{"formula": "NiAg₂Cu₄", "sg": "No. 107", "case": "neutral missing Ni atom (v_Ni), supercell of 35 atoms", "xc": "PBEsol", "average DOS within approximately ±0.4 eV of the Fermi level [states/eV per atom]": 0.430}
{"formula": "CuSn2GaO4", "sg": "C2/m", "case": "(100) surface, 16.9 Å film", "xc": "PBEsol", "valence band maximum below the vacuum level [eV]": 4.46}
{"formula": "VIrRh₂", "sg": "No. 123", "case": "neutral C interstitial (Cᵢ), supercell of 32 atoms", "xc": "MVS", "average DOS within approximately ±0.4 eV of the Fermi level [states/eV per atom]": 0.697}
{"formula": "LaCrCl2F4", "sg": "I4/mmm", "xc": "r²SCAN+rVV10", "highest spin magnetic moment among all atomic sites [μB]": 2.531}
{"formula": "Ag2In", "sg": "P-62m", "case": "Cd substituting for In (site 1 of 2), 11.1% Cd", "xc": "r²SCAN", "remark": "doubtful: the k-mesh, or the interpolation on it, may be too coarse", "average DOS within approximately ±0.4 eV of the Fermi level [states/eV per atom]": 0.245}
{"formula": "Ba₃Ga₂Ge₂", "sg": "No. 71", "xc": "r²SCAN", "lattice constant a [Å]": 4.334, "b-axis lattice constant [Å]": 5.086, "c [Å]": 19.82, "crystallographic density Dx [g/cm3]": 5.295, "⟨dNN⟩ [Å]": 2.948, "separation of the closest pair of atoms [Å]": 2.472}
{"formula": "(001) Sr₂SiO₄ surface", "sg": "No. 70", "case": "film thickness 12.9 Å", "xc": "rigid-ion Morse (force field)", "surface energy [J/m²]": 0.82}
{"formula": "Ga₅AlN₆", "sg": "No. 25", "case": "neutral F interstitial (Fᵢ), 48-atom cell, chemical potentials of the pure elements", "xc": "LDA", "remark": "doubtful: it includes the strain energy of another functional's geometry", "energy of formation [eV]": 0.52}
{"formula": "NbNi₉Si₂", "sg": "No. 123", "case": "Ag substitutional on Ni (Ag_Ni) (site 1 of 4), 1/36 substitution", "xc": "r²SCAN", "ΔE_sub [eV]": 2.39}
{"formula": "(101) BaIr₂Sn₂ surface", "sg": "No. 139", "case": "film thickness 12.5 Å", "xc": "PBEsol", "calculated VBM–CBM gap [eV]": 0.00}
{"formula": "Ga₂Al₅N₇", "sg": "No. 44", "xc": "HISS", "calculated maximum bandgap in the neighbourhood of the Fermi energy [eV]": 5.069, "calculated gap between the highest occupied and lowest unoccupied levels [eV]": 5.069}
{"formula": "Ba4Zn3Al", "sg": "Pmm2", "xc": "r²SCAN", "lattice constant a [Å]": 4.662, "b-axis lattice constant [Å]": 5.420, "c [Å]": 11.17, "crystallographic density Dx [g/cm3]": 4.543, "⟨dNN⟩ [Å]": 2.954, "mean separation ⟨d⟩ between zinc and its 2 closest neighbors [Å]": 2.489}